| formula | space group | system | functional | remark | result |
|---|---|---|---|---|---|
| Al3P2As | Imm2 | at 1 GPa | DFT-r2SCAN | - | volume 21.0 Å³ per atom |
| cesium silver bromide Cs3AgBr2 | I4/mmm | - | DFT-r2SCAN | without LO-TO splitting | top optical phonon 72 cm⁻¹ |
| Nb5Au | P4/mmm | - | DFT-PBEsol | - | density of states within about 0.2 eV of the Fermi level 1.048 states/eV per atom |
| MnPd2In | Fm-3m | +1.5% biaxial strain in the (001) plane, other dimensions held | DFT-PBEsol | without LO-TO splitting | top optical phonon 177 cm⁻¹ |